First-principles data

CO on the bare (10-10) surface of wurtzite ZnO (coverage 0.75 per nm², intact) was studied in r²SCAN+rVV10, where its adsorption-induced deformation energy of the surface equals 0.18 eV, its E_def(adsorbate) equals 0.00 eV, its interaction term of the adsorption energy, with adsorbate and surface in their deformed geometries equals -0.85 eV, its non-local van der Waals contribution to the adsorption energy equals -0.12 eV, its ΔZPVE upon adsorption equals 0.05 eV and its highest-frequency harmonic mode of the adsorbate equals 2207 cm⁻¹. Within r²SCAN+rVV10, polar o-HfO2 co-doped with cation-site Gd (6.25%) and anion-site F (3.12%) (stress-free, one quasi-random Hf30Gd2O62F2 cell) is found to have a F effective coordination number of 2.9 and an average bond length lav of F of 2.211 Å. Within HSE06-D3//r²SCAN+rVV10, AlCl3 adsorbed on bare α-MoO3(010) (coverage 0.77 per nm², intact) (remark: not checked against measurements) is found to have a ΔE_ads relative to ½ Al2Cl6(g) of -0.38 eV. ZrO2 in the polar orthorhombic Pca2_1 structure doped with Sn at 6.25% of cation sites and containing uncompensated O vacancies at 1.56% of O sites (stress-free, one quasi-random Zr30Sn2O63 cell, single domain, axis 1 the long one and 3 along the polarization as counted from fluorite) was studied in r2SCAN meta-GGA (remark: not checked against measurements), where its elastic tensor component C11 equals 309 GPa, its elastic tensor component C22 equals 358 GPa, its elastic tensor component C33 equals 357 GPa, its elastic tensor component C23 equals 116 GPa, its elastic tensor component C13 equals 82 GPa and its elastic tensor component C12 equals 113 GPa. An O atom (in C4MoO4; bonded to C; O-C 1.14 Å; one of 2 alike) of reacted Mo(CO)6 (split into C4MoO4 (on Rh) and 2 × CO (on Rh)) on clean Rh(111) surface (coverage 1.01 per nm²) was studied in r²SCAN on r²SCAN+rVV10 geometries (remark: other products may be lower), where its ground-state Bader charge of O equals -1.11 e and its difference between the highest and lowest initial-state O 1s shifts of like atoms equals 0.27 eV. Within HSE06 hybrid DFT, Ru substituting for Hf in monoclinic HfO2 (charge 0, spin 1, about C1 symmetry, nucleus: Ru with 6 O at 1.92 to 2.19 Å, part of the defect and with the most spin) (remark: not checked against measurements) is found to have a CQ(¹⁰¹Ru) of -234 MHz and a quadrupolar asymmetry parameter ηQ of 0.56. Within PBE0-D3(BJ)//ωB97X-D3(BJ), the NH3⁺ + HfF + 2e⁻ fragmentation channel of gas-phase HfF(NH3) under electron impact (remark: not checked against measurements) is found to have a thermochemical threshold Eth(0 K) of 10.97 eV. The reaction Zn(CH3)2(g) → ZnCH3* + CH3* (dissociative adsorption; ZnCH3 goes to the As atom and CH3 to the Ga atom) at two bonded surface atoms (bare Ga and bare As) on clean (110) surface of GaAs (1.35 nm² cell) was studied in rev-vdW-DF2//r²SCAN+rVV10 (remark: not checked against measurements), where its ΔE_ads before reaction (negative if bound) equals -0.28 eV and its E(product) − E(separated reactants) equals -1.08 eV. Within r²SCAN+rVV10, layered hexagonal (held flat) ZnO with Mg on 33.3% of the cation sites (clamped to the wurtzite phase's (0001) plane at -3% biaxial strain, one quasi-random Zn32Mg16O48 cell) is found to have a Zn effective coordination number of 3.2, an average bond length lav of Zn of 1.878 Å, a Mg effective coordination number of 4.1, an average bond length lav of Mg of 1.941 Å, an O effective coordination number of 3.5 and an average bond length lav of O of 1.897 Å. Within r2SCAN meta-GGA, a Zn atom (bonded to 4 O; 3.00 Å from the defect) at an O vacancy holding one H (charge -1; as H on metal; the missing O was bonded to 3 Ga; nearest metals Ga at 1.8 Å, Ga at 2.4 Å, Ga at 2.5 Å, Ga at 2.6 Å and Zn at 3.0 Å) in Ga-Zn-O in the amorphous phase (Ga:Zn at. ratio 2:1) (remark: such values missed their lab check; a learned potential made the glass; metals trap two of the electrons, and in HSE06 such forms are almost never as stable as charge +1) is found to have a ⁶⁷Zn C_Q of -16.4 MHz and a ηQ of 0.59. The reaction MoCp2H2 → MoH(C5H5)2* + H* (MoCp2H2 = bis(cyclopentadienyl)dihydridomolybdenum) at a full inhibitor layer of aniline (bound by aniline → C6H6N* + ½ H2; 2.6 per nm²) on clean Mo(110) surface (1.54 nm² cell, gas at 10 Pa) was studied in transition-state theory on r²SCAN+rVV10 (remark: not checked against measurements; a spectator ligand has slipped on or left its metal; assumes that the H is carried off; from a constrained structure, not a true saddle; the inhibitors move aside, over an unknown barrier; with estimated vibrations), where its log10 of net reaction events per site per second at 150 °C, disregarding competing reactions equals -25.9, its log10 of net reaction events per site per second at 250 °C, disregarding competing reactions equals -21.3 and its log10 of net reaction events per site per second at 350 °C, disregarding competing reactions equals -18.1. the gas-phase reaction GeMe3I → GeMe2I + Me was studied in PBE0-D3(BJ), where its length of the Ge-C bond to the dissociating ligand before dissociation equals 1.942 Å, its summed Wiberg-Mayer bond order to the departing ligand equals 0.92, its relaxed force constant of the breaking bond equals 262 N/m, its Bader charge of the leaving ligand in the reactant equals -0.35 e and its electronic bond dissociation energy without fragment relaxation equals 366 kJ mol⁻¹.